ScCo₆InN₂ in P4/mmm, -1% (001) biaxial strain by DFT (PBEsol) → εzz (z normal to the (001) plane) 0.775 %
Fe₇Co₃Pd₃Ni in P4mm, +1.2% (001) biaxial strain by DFT (PBE) → εzz (z normal to the (001) plane) -1.671 %
C16 Zr₂Ni in I4/mcm, -1.6% (001) biaxial strain by DFT (PBE) → εzz (z normal to the (001) plane) 1.933 %
GaAl2PAs2 in I-4m2, +2% biaxial strain in the (001) plane by DFT (PBE) → εzz (z normal to the (001) plane) -1.913 %
PdCoSi₄ in P4/mmm, +2.25% (001) biaxial strain by DFT (PBEsol) → εzz (z normal to the (001) plane) -3.099 %
NiPtAg₂Cu₄ in P4/mmm, -2.4% (001) biaxial strain by DFT (PBEsol) → εzz (z normal to the (001) plane) 4.194 %
BaPbZr₂O₆ in P4/mmm, +0.5% (001) biaxial strain by DFT (PBE) → εzz (z normal to the (001) plane) -0.282 %
L10 FePt in P4/mmm, -0.8% biaxial strain in the (001) plane by DFT (PBE) → εzz (z normal to the (001) plane) 0.763 %
SrCaPbTiO₆ in I4̄, -0.75% (001) biaxial strain by DFT (PBEsol) → εzz (z normal to the (001) plane) 0.519 %
Ba₂TiSnO₆ in P4/mmm, -1.5% (001) biaxial strain by DFT (PBE) → εzz (z normal to the (001) plane) 1.106 %
Ag₂MnSnS₄ in I4̄2m, +2% (001) biaxial strain by DFT (PBEsol) → εzz (z normal to the (001) plane) -2.896 %
ZrO₂ in P4₂/nmc, +2% (001) biaxial strain by DFT (PBE) → εzz (z normal to the (001) plane) -0.728 %
Cu₂S in I4₁/amd, +0.75% (001) biaxial strain by DFT (PBEsol) → εzz (z normal to the (001) plane) -0.952 %
BaMg₂Pb₂ in P4/nmm, +0.75% (001) biaxial strain by DFT (PBEsol) → εzz (z normal to the (001) plane) -0.633 %
layered perovskite Sr₂MoO₄ in I4/mmm, +3% (001) biaxial strain by DFT (PBEsol) → εzz (z normal to the (001) plane) -2.341 %
Cd₂TeSe in P4̄m2, -4.5% (001) biaxial strain by DFT (PBE) → εzz (z normal to the (001) plane) 5.845 %
LiAu₃ in I4/mmm, +0.75% (001) biaxial strain by DFT (PBE) → εzz (z normal to the (001) plane) -0.914 %
Sr₂HfTiO₆ in I4/m, -0.5% (001) biaxial strain by DFT (PBEsol) → εzz (z normal to the (001) plane) 0.298 %
tetragonal Nb₄N₃, -2.4% (001) biaxial strain by DFT (LDA) → εzz (z normal to the (001) plane) 1.084 %
ZnCr₂O₄ in I4₁/amd, +1.5% (001) biaxial strain by DFT (PBEsol) → εzz (z normal to the (001) plane) -1.960 %
Li₂PdH₄ in I4/mmm, -3% (001) biaxial strain by DFT (PBE) → εzz (z normal to the (001) plane) 0.740 %
rutile MgF₂ in P4₂/mnm, -3.6% (001) biaxial strain by DFT (PBEsol) → εzz (z normal to the (001) plane) 2.619 %
W₂TiGeSi₅ in I4mm, +2% (001) biaxial strain by DFT (PBEsol) → εzz (z normal to the (001) plane) -0.845 %
HfO2 in P42/nmc, +1.5% biaxial strain in the (001) plane by DFT (PBE) → εzz (z normal to the (001) plane) -0.544 %